Relaxed structures from a DFT study of Cu on Si's site at the C core of the 90° Shockley partial in SiC (F-43m)

They can include metastable forms and reference structures, such as a clean host or a free molecule. Learned potentials proposed many of the starting structures, and made any amorphous part.

The defect in the dipole's cell (C288CuSi287, charge -1), relaxed in r2SCAN:
576
Lattice="15.0888 -15.1411 0.0158 16.9147 15.1411 -0.0209 0 0 12.3218" pbc="T T T"
C 15.71 -12.925 0.013
Si 17.459 -12.282 0.012
C 12.055 -10.414 0.014
Si 13.837 -9.778 0.011
C 8.443 -7.882 0.02
C 13.825 -7.882 0.006
Si 6.601 -4.695 0.013
C 22.765 -2.878 0.005
C 27.883 -2.911 0.024
C 6.526 -2.803 0.007
Si 2.878 -2.194 0.014
C 2.618 -0.306 0.034
C 14.289 -0.315 0
Si 0.811 0.323 0.008
Si 6.051 0.364 0.016
C 16.275 2.211 -0.004
C 27.269 2.16 0.018
Si 18.077 2.844 -0.005
Si 29.043 2.828 0.001
Si 12.823 2.898 -0.004
C 18.152 4.735 0.001
C 23.547 4.682 0.035
C 12.868 4.762 0.001
Si 25.35 5.327 0.01
Si 14.63 5.379 0
Si 19.949 5.357 0.008
C 14.639 7.254 0.003
C 19.967 7.255 0.005
Si 11.106 7.866 0.009
Si 16.401 7.889 0
Si 21.756 7.887 0.01
C 11.085 9.724 0.033
C 16.368 9.775 -0.003
C 21.733 9.79 -0.001
Si 12.831 10.365 0.004
Si 18.129 10.411 -0.005
C 18.037 12.3 -0.011
Si 14.488 12.908 -0.006
Si 10.912 0.502 0.135
Si 23.537 2.753 0.076
Si 24.55 -2.319 0.155
C 25.079 -0.492 0.655
Si 8.812 0.508 1.164
C 26.605 -0.493 1.34
C 9.409 -2.732 1.448
C 20.032 -10.363 1.528
Si 16.507 -9.769 1.547
C 11.13 -7.887 1.549
C 16.493 -7.883 1.543
C 21.779 -7.877 1.531
Si 12.93 -7.254 1.548
Si 23.55 -7.281 1.538
Si 18.265 -7.246 1.539
C 12.966 -5.353 1.546
C 18.295 -5.366 1.537
C 23.546 -5.435 1.543
C 7.55 -5.297 1.549
Si 9.367 -4.661 1.509
Si 14.773 -4.729 1.543
Si 20.074 -4.748 1.536
C 20.152 -2.864 1.532
C 14.876 -2.837 1.544
Si 21.933 -2.267 1.537
Si 11.336 -2.152 1.524
Si 16.695 -2.203 1.534
C 22.167 -0.373 1.495
C 16.925 -0.316 1.527
Si 18.748 0.313 1.502
Si 30.175 0.311 1.52
C 3.262 2.231 1.534
C 13.646 2.217 1.537
C 18.954 2.203 1.531
C 8.447 2.322 1.462
Si 15.423 2.85 1.538
Si 20.789 2.81 1.541
Si 4.983 2.908 1.515
Si 10.199 2.951 1.52
C 15.496 4.736 1.539
C 20.843 4.715 1.548
C 26.243 4.666 1.546
C 10.219 4.799 1.531
Si 6.699 5.409 1.503
Si 11.99 5.383 1.537
Si 17.274 5.369 1.541
C 11.991 7.244 1.546
C 17.292 7.26 1.541
Si 13.749 7.875 1.543
Si 19.072 7.893 1.542
C 13.72 9.748 1.547
C 19.044 9.789 1.538
Si 15.466 10.396 1.538
Si 20.823 10.431 1.538
C 15.388 12.281 1.535
Si 17.118 12.931 1.531
C 16.892 14.823 1.524
C 13.054 -12.934 1.554
Si 14.814 -12.295 1.554
C 14.739 -10.405 1.55
Si 11.13 -9.806 1.556
Si 7.545 -7.232 1.562
Si 25.299 -4.828 1.611
C 3.829 -2.812 1.558
Si 26.976 -2.335 1.559
Si 5.612 -2.143 1.569
C 5.338 -0.255 1.613
C 11.753 -0.3 1.586
Si 3.482 0.346 1.566
Si 13.497 0.327 1.555
Si 26.267 2.724 1.562
Si 22.653 5.328 1.574
C 22.668 7.253 1.553
C 25.268 -2.987 1.722
C 24.379 2.113 1.668
Si 23.918 0.233 1.889
C 9.089 -0.276 2.891
Si 8.6 -2.103 3.021
C 29.282 -0.338 3.021
Si 21.337 0.27 3.024
Si 27.402 0.257 2.978
Si 7.578 2.951 3.012
C 7.58 4.804 3.038
C 15.716 -12.925 3.093
Si 17.465 -12.284 3.094
C 12.05 -10.423 3.093
C 17.396 -10.401 3.086
Si 13.834 -9.783 3.089
Si 19.151 -9.757 3.078
C 8.442 -7.885 3.1
C 13.824 -7.887 3.086
C 19.133 -7.885 3.078
Si 15.609 -7.256 3.083
Si 20.899 -7.269 3.074
Si 10.236 -7.233 3.086
C 15.646 -5.366 3.081
C 20.906 -5.413 3.076
C 10.256 -5.303 3.071
Si 22.674 -4.839 3.079
Si 12.08 -4.705 3.085
Si 17.434 -4.733 3.077
Si 6.653 -4.637 3.096
C 22.675 -3.014 3.076
C 27.856 -2.907 3.109
C 12.161 -2.806 3.093
C 17.532 -2.846 3.074
C 6.648 -2.668 3.093
Si 2.871 -2.197 3.093
Si 14.02 -2.192 3.086
Si 19.326 -2.222 3.069
C 2.627 -0.306 3.09
C 14.29 -0.308 3.109
C 19.54 -0.332 3.055
Si 0.824 0.323 3.075
Si 10.862 0.347 3.088
Si 16.097 0.324 3.084
C 11.013 2.237 3.055
C 16.281 2.213 3.077
C 21.653 2.161 3.102
C 27.243 2.16 3.076
C 5.822 2.353 3.067
Si 18.083 2.843 3.074
Si 29.03 2.816 3.068
Si 12.789 2.853 3.071
C 12.848 4.73 3.075
C 18.157 4.738 3.079
C 23.544 4.682 3.137
Si 25.351 5.325 3.093
Si 9.343 5.404 3.067
Si 14.619 5.362 3.078
Si 19.955 5.362 3.086
C 14.632 7.241 3.08
C 9.339 7.255 3.072
C 19.977 7.267 3.083
Si 11.111 7.847 3.091
Si 16.397 7.883 3.08
Si 21.772 7.905 3.089
C 11.096 9.696 3.116
C 16.366 9.769 3.078
C 21.764 9.83 3.079
Si 12.831 10.356 3.092
Si 18.127 10.407 3.076
C 18.035 12.296 3.07
Si 14.47 12.913 3.062
Si 6.013 0.503 3.215
Si 23.53 2.755 3.197
Si 24.362 -2.352 3.264
C 23.837 -0.513 3.743
Si 8.105 0.512 4.249
C 22.297 -0.498 4.411
C 8.437 2.321 4.547
C 13.038 -12.94 4.629
Si 14.807 -12.302 4.632
C 14.734 -10.41 4.63
C 20.03 -10.362 4.628
Si 11.147 -9.786 4.634
Si 16.504 -9.773 4.627
C 11.139 -7.875 4.625
C 16.489 -7.887 4.624
C 21.778 -7.879 4.615
Si 12.935 -7.25 4.625
Si 18.26 -7.252 4.619
Si 23.549 -7.28 4.629
Si 7.544 -7.234 4.641
C 12.97 -5.354 4.62
C 18.287 -5.374 4.618
C 23.545 -5.428 4.632
C 7.55 -5.302 4.635
Si 20.063 -4.763 4.615
Si 9.364 -4.664 4.624
Si 14.775 -4.73 4.62
C 20.131 -2.89 4.61
C 3.811 -2.831 4.627
C 14.879 -2.842 4.618
C 9.402 -2.735 4.619
Si 21.907 -2.328 4.601
Si 26.958 -2.285 4.639
Si 11.294 -2.154 4.649
Si 16.692 -2.204 4.613
Si 5.577 -2.144 4.63
C 26.73 -0.389 4.562
C 16.932 -0.317 4.617
Si 3.419 0.336 4.649
Si 13.432 0.339 4.645
Si 18.737 0.317 4.601
Si 30.152 0.305 4.579
C 3.254 2.23 4.623
C 13.633 2.22 4.617
C 18.944 2.208 4.617
Si 15.42 2.847 4.615
Si 20.772 2.822 4.625
Si 26.337 2.797 4.649
Si 4.978 2.912 4.619
Si 10.193 2.902 4.593
C 15.492 4.734 4.619
C 20.837 4.723 4.631
C 26.278 4.706 4.629
C 10.215 4.765 4.602
Si 6.699 5.404 4.589
Si 11.986 5.364 4.617
Si 17.273 5.366 4.62
C 11.994 7.221 4.622
C 17.29 7.256 4.621
C 22.664 7.258 4.635
Si 13.75 7.864 4.621
Si 19.069 7.888 4.623
C 13.724 9.736 4.622
C 19.04 9.781 4.617
Si 15.465 10.395 4.616
Si 20.816 10.422 4.617
C 15.378 12.284 4.606
Si 17.114 12.931 4.606
C 16.892 14.824 4.589
Si 25.307 -4.833 4.672
C 25.277 -2.983 4.728
C 5.164 -0.282 4.682
C 11.571 -0.27 4.692
Si 22.646 5.337 4.657
C 24.555 2.134 4.754
Si 24.981 0.241 4.976
C 7.825 -0.284 5.96
Si 19.323 -2.219 6.138
Si 8.32 -2.137 6.093
C 19.625 -0.334 6.099
C 29.362 -0.344 6.134
Si 27.562 0.246 6.098
Si 16.088 0.323 6.149
Si 21.508 0.266 6.054
C 21.684 2.163 6.14
C 5.873 2.257 6.144
C 11.069 2.345 6.15
Si 7.587 2.936 6.099
C 7.578 4.789 6.123
Si 9.344 5.387 6.141
C 9.341 7.236 6.148
Si 14.471 12.901 6.147
C 15.709 -12.927 6.174
Si 17.458 -12.284 6.174
C 12.053 -10.419 6.175
C 17.395 -10.397 6.168
Si 13.835 -9.781 6.172
Si 19.148 -9.74 6.16
C 8.442 -7.884 6.181
C 13.823 -7.885 6.168
C 19.137 -7.868 6.159
Si 15.608 -7.255 6.165
Si 10.24 -7.243 6.167
Si 20.908 -7.25 6.156
C 15.643 -5.364 6.162
C 20.927 -5.379 6.157
C 10.271 -5.33 6.152
Si 22.703 -4.782 6.173
Si 6.601 -4.695 6.174
Si 12.09 -4.717 6.161
Si 17.432 -4.732 6.158
C 22.744 -2.898 6.165
C 27.855 -2.925 6.168
C 6.526 -2.803 6.169
C 12.192 -2.825 6.159
C 17.525 -2.844 6.15
Si 2.876 -2.195 6.175
Si 14.031 -2.198 6.16
C 2.617 -0.307 6.196
C 14.289 -0.315 6.161
Si 0.81 0.321 6.17
Si 6.051 0.363 6.178
C 27.266 2.148 6.177
C 16.274 2.211 6.157
Si 23.543 2.74 6.24
Si 18.077 2.843 6.156
Si 29.04 2.822 6.162
Si 12.823 2.897 6.157
C 18.151 4.735 6.162
C 23.548 4.675 6.199
C 12.867 4.761 6.161
Si 25.35 5.324 6.172
Si 14.628 5.377 6.161
Si 19.948 5.356 6.169
C 14.638 7.253 6.164
C 19.966 7.255 6.166
Si 11.112 7.833 6.162
Si 16.4 7.888 6.161
Si 21.756 7.887 6.172
C 11.098 9.675 6.176
C 16.366 9.774 6.158
C 21.732 9.79 6.16
Si 12.828 10.347 6.16
Si 18.128 10.41 6.157
C 18.035 12.299 6.15
Si 24.528 -2.369 6.345
Si 10.911 0.501 6.296
C 25.054 -0.532 6.791
Si 8.812 0.507 7.326
C 26.587 -0.517 7.491
C 9.409 -2.733 7.609
C 8.447 2.32 7.625
C 13.053 -12.938 7.714
Si 14.813 -12.297 7.715
C 14.738 -10.407 7.711
C 20.031 -10.365 7.689
Si 11.128 -9.81 7.717
Si 16.506 -9.77 7.708
C 11.129 -7.89 7.71
C 16.492 -7.884 7.704
C 21.775 -7.882 7.691
Si 12.929 -7.256 7.709
Si 23.546 -7.291 7.702
Si 7.545 -7.234 7.723
Si 18.264 -7.246 7.7
C 23.546 -5.453 7.7
C 12.965 -5.354 7.707
C 18.291 -5.367 7.698
C 7.55 -5.298 7.71
Si 9.367 -4.662 7.67
Si 14.772 -4.73 7.704
Si 20.069 -4.741 7.696
C 20.123 -2.863 7.674
C 3.828 -2.812 7.719
C 14.875 -2.838 7.705
Si 26.947 -2.368 7.731
Si 21.907 -2.256 7.686
Si 11.337 -2.152 7.686
Si 16.695 -2.205 7.695
Si 5.611 -2.143 7.731
C 22.148 -0.37 7.657
C 11.753 -0.3 7.748
C 16.928 -0.318 7.683
Si 3.481 0.345 7.727
Si 13.497 0.327 7.717
Si 18.754 0.31 7.656
Si 30.17 0.307 7.68
C 3.261 2.23 7.695
C 13.645 2.218 7.699
C 18.956 2.2 7.689
Si 26.264 2.711 7.724
Si 15.423 2.85 7.699
Si 20.792 2.806 7.698
Si 4.982 2.907 7.676
Si 10.199 2.948 7.682
C 15.494 4.736 7.701
C 20.844 4.712 7.707
C 26.241 4.659 7.706
C 10.219 4.795 7.694
Si 22.654 5.324 7.735
Si 6.697 5.406 7.664
Si 11.99 5.38 7.702
Si 17.273 5.369 7.702
C 11.991 7.237 7.711
C 17.291 7.26 7.702
C 22.667 7.251 7.714
Si 13.747 7.873 7.705
Si 19.071 7.892 7.704
C 13.717 9.747 7.707
C 19.043 9.788 7.699
Si 15.462 10.395 7.698
Si 20.822 10.431 7.699
C 15.377 12.279 7.689
Si 17.11 12.93 7.688
C 16.888 14.822 7.685
Si 25.312 -4.879 7.753
C 25.302 -3.104 7.799
C 5.338 -0.256 7.775
C 24.381 2.079 7.835
Si 23.903 0.165 8.072
C 9.089 -0.276 9.053
Si 27.39 0.251 9.137
C 17.398 -10.399 9.247
Si 19.153 -9.753 9.239
C 13.824 -7.888 9.247
C 19.138 -7.88 9.239
Si 15.609 -7.256 9.244
Si 20.905 -7.255 9.233
Si 10.236 -7.234 9.247
C 15.646 -5.366 9.242
C 20.916 -5.395 9.233
C 10.256 -5.304 9.232
Si 22.697 -4.786 9.22
Si 12.081 -4.705 9.247
Si 17.435 -4.733 9.239
C 22.613 -2.959 9.178
C 17.533 -2.846 9.237
Si 14.023 -2.192 9.248
Si 19.331 -2.226 9.23
Si 8.6 -2.103 9.182
C 19.529 -0.334 9.216
C 29.278 -0.338 9.181
Si 0.823 0.324 9.235
Si 10.862 0.347 9.25
Si 16.1 0.323 9.244
Si 21.315 0.274 9.186
C 11.013 2.237 9.218
C 16.282 2.211 9.237
C 27.243 2.158 9.234
C 5.822 2.354 9.228
Si 18.084 2.841 9.234
Si 29.029 2.813 9.228
Si 12.789 2.854 9.234
Si 7.578 2.952 9.173
C 12.847 4.733 9.241
C 18.158 4.736 9.24
C 7.58 4.805 9.199
Si 9.343 5.406 9.229
Si 14.618 5.364 9.241
Si 19.955 5.359 9.246
C 14.63 7.244 9.244
C 9.34 7.255 9.235
C 19.977 7.266 9.243
Si 16.395 7.884 9.242
Si 21.772 7.904 9.249
C 16.363 9.77 9.239
C 21.764 9.829 9.239
Si 18.124 10.407 9.237
C 18.031 12.297 9.228
Si 14.465 12.913 9.222
C 15.716 -12.925 9.253
Si 17.465 -12.283 9.255
C 12.05 -10.425 9.254
Si 13.833 -9.784 9.25
C 8.442 -7.887 9.261
Si 6.653 -4.638 9.256
C 27.86 -2.907 9.272
C 12.162 -2.806 9.255
C 6.647 -2.669 9.254
Si 2.869 -2.197 9.252
Cu 24.413 -2.233 9.347
C 2.626 -0.305 9.251
C 14.292 -0.309 9.269
C 21.649 2.163 9.261
C 23.545 4.674 9.295
Si 25.35 5.321 9.253
Si 11.11 7.85 9.26
C 11.098 9.691 9.282
Si 12.825 10.359 9.254
Si 6.014 0.504 9.376
Si 23.529 2.74 9.355
C 23.717 -0.499 10.08
Si 8.106 0.513 10.41
C 22.241 -0.453 10.616
Si 21.938 -2.302 10.738
C 26.73 -0.374 10.73
Si 30.153 0.307 10.738
C 8.438 2.323 10.708
Si 6.702 5.413 10.749
C 16.893 14.826 10.749
C 13.039 -12.938 10.789
Si 14.808 -12.301 10.792
C 14.736 -10.409 10.791
C 20.032 -10.357 10.788
Si 11.148 -9.785 10.794
Si 16.505 -9.771 10.788
C 11.14 -7.875 10.786
C 16.491 -7.885 10.785
C 21.784 -7.868 10.774
Si 23.553 -7.254 10.783
Si 7.544 -7.234 10.801
Si 12.935 -7.25 10.786
Si 18.264 -7.248 10.779
C 12.971 -5.353 10.782
C 18.293 -5.371 10.779
C 23.551 -5.398 10.78
C 7.55 -5.302 10.796
Si 20.072 -4.753 10.774
Si 25.306 -4.769 10.817
Si 9.364 -4.664 10.784
Si 14.776 -4.73 10.782
C 20.146 -2.886 10.777
C 3.81 -2.831 10.787
C 14.883 -2.842 10.782
C 9.402 -2.735 10.78
Si 26.97 -2.272 10.805
Si 11.294 -2.154 10.81
Si 16.698 -2.205 10.777
Si 5.576 -2.144 10.791
C 5.164 -0.281 10.843
C 16.93 -0.318 10.78
Si 3.42 0.338 10.809
Si 13.434 0.339 10.805
Si 18.733 0.314 10.765
C 3.255 2.232 10.784
C 13.634 2.22 10.778
C 18.943 2.206 10.779
Si 15.421 2.847 10.776
Si 20.771 2.822 10.787
Si 26.337 2.797 10.806
Si 4.979 2.916 10.78
Si 10.193 2.905 10.755
C 15.493 4.734 10.78
C 20.837 4.723 10.792
C 26.278 4.707 10.789
C 10.216 4.769 10.764
Si 22.647 5.337 10.814
Si 11.985 5.372 10.783
Si 17.274 5.366 10.78
C 11.99 7.233 10.795
C 17.29 7.256 10.781
C 22.665 7.258 10.795
Si 13.748 7.87 10.786
Si 19.07 7.888 10.783
C 13.721 9.741 10.788
C 19.039 9.781 10.777
Si 15.463 10.398 10.778
Si 20.816 10.422 10.777
C 15.38 12.287 10.767
Si 17.114 12.932 10.766
C 11.572 -0.27 10.853
C 24.553 2.135 10.914
C 25.349 -2.951 10.965
Si 24.986 0.237 11.184
C 7.825 -0.283 12.12
Si 21.476 0.269 12.231
C 17.397 -10.395 12.329
Si 19.15 -9.737 12.321
C 19.141 -7.864 12.32
Si 15.61 -7.253 12.325
Si 10.241 -7.242 12.327
Si 20.913 -7.243 12.315
C 15.646 -5.362 12.324
C 20.935 -5.372 12.319
C 10.272 -5.329 12.312
Si 22.711 -4.763 12.322
Si 12.09 -4.716 12.322
Si 17.437 -4.731 12.318
C 12.193 -2.824 12.32
C 17.537 -2.842 12.318
Si 14.032 -2.198 12.321
Si 19.342 -2.22 12.307
Si 8.32 -2.137 12.254
C 19.612 -0.333 12.274
C 29.369 -0.337 12.295
Si 16.088 0.323 12.311
Si 27.571 0.262 12.257
C 21.678 2.168 12.31
C 5.875 2.26 12.304
C 11.07 2.347 12.311
Si 7.588 2.941 12.26
C 7.58 4.796 12.283
Si 9.345 5.399 12.3
C 9.341 7.253 12.306
